We ran r2SCAN on a Σ17(410) grain boundary in Cu with S for its roomy atom and found that its segregation energy per defect is -1.08 eV, its grain boundary energy is 0.32 J/m2, its excess volume per unit area is 0.982 Å and its specific GB resistivity γ is 0.766 fΩ m².